{"compound": "elementary step HF* → F* + H* on the Si-terminated Mo₃Si(110) surface bearing 8.9 pre-adsorbed F per nm²", "system": "1.35 nm² cell", "method": "rev-vdW-DF2", "remark": "not checked against measurements; the surface itself rearranges", "energy change of the surface reaction, each species adsorbed on its own [eV]": -0.41}
{"compound": "a-SiBCN containing 8 at.% H (Si₂₈B₂₄N₅₄C₈H₁₀ cell)", "system": "reaction B-N + CH3OH → B-OCH3 + H-N of one molecule with one B-N bond, at one 1.47 Å bond picked for a low product, with the attacked B bonded to 3 N, and the leaving N to 3 B at angles of 96° and 118° to the bond", "method": "rev-vdW-DF2 on r2SCAN+rVV10 geometries", "remark": "the same calculation in r2SCAN+rVV10 missed its lab check on reaction energies; the glass is a bond-switching model; this glass's gap and easiest reactions may be those of defects; the molecule splits at another bond first; the attacked bond doesn't fully break", "energy change on reaction, starting from the free gas and the gas-free glass (negative when favoured) [eV]": -2.42}
{"compound": "H-covered Si(110) surface, apart from the reacting sites", "system": "reaction Br* + H* → HBr(g) (recombinative desorption) at two top atoms that face each other across a trough (Si-Br and Si-H), 1.25 nm² cell", "method": "rev-vdW-DF2//r2SCAN+rVV10", "remark": "not checked against measurements", "reaction energy ΔE_r to the isolated products [eV]": 3.11, "reaction energy with products still adsorbed [eV]": 2.76, "energy required to desorb the gaseous product [eV]": 0.35}
{"compound": "the reaction AlBr2* → AlBr* + Br* on Mo(110)", "method": "optB88-vdW//rev-vdW-DF2", "remark": "this method puts whole depositions too far uphill", "energy change of the surface reaction, each species adsorbed on its own [eV]": -0.77}
{"compound": "α-cristobalite SiO2(101) with 4.9 single silanols per nm²", "system": "reaction O-AlMe(OiPr)* + OH → O-Al(OH)(OiPr)* + Me (ligand's substitution by a radical; following O-H* + AlMe2(OiPr) → O-AlMe(OiPr)* + CH4; the grafted Al is bonded to one O and one OH of the surface), 1.63 nm² cell", "method": "ωB97M-V//r2SCAN+rVV10", "remark": "not checked against measurements", "energy of the separated products relative to the separated reactants [eV]": -1.94, "ΔE_rxn from the separated reactants to the adsorbed products, prior to desorption [eV]": -2.23, "energy required to desorb the gaseous product [eV]": 0.29}
{"compound": "reaction Ir(EtCp)(cod)* + O* → Ir(cyclo[CCH2CH2CHCHCH2CH2CH])(EtCp)* + OH* on Ir(211)", "system": "cod: 1,5-cyclooctadiene", "method": "RPBE//rev-vdW-DF2", "remark": "this method puts whole depositions too far uphill; an adsorbate's ring lies on the surface, and has nearly left its metal", "energy change of the surface reaction, each species adsorbed on its own [eV]": -1.52}
{"compound": "β-Ga₂O₃(010) covered by 2.9 terminal F and 8.7 bridging F atoms per nm²", "system": "etch step *GaF2 + *O + HF(g) + H2O(g) → *GaF2-F + *O-H + H2O(g) (HF splitting its H-F bond over GaF2 and O, with H2O as the proton's relay), at a site with one Ga that starts bonded to F at 1.75, F at 1.99, O at 1.87, O at 1.87 and O at 2.05 Å, 1.37 nm² cell", "method": "HSE06-D3(BJ)//r2SCAN+rVV10", "remark": "not checked against measurements; the product is barely a minimum; the surface is metastable, as it has a lower form", "ΔE (separated reactants → adsorbed products) [eV]": -1.08, "E_des of the gaseous product [eV]": 0.70}
{"compound": "surface dissociation step RuHCl₃* + * → RuCl₃* + H* on Al/Ru-terminated RuAl(110)", "method": "r2SCAN+rVV10//rev-vdW-DF2", "remark": "this method puts whole depositions too far uphill; the slab's lower magnetic state isn't used", "energy change of the surface reaction, each species adsorbed on its own [eV]": 0.03}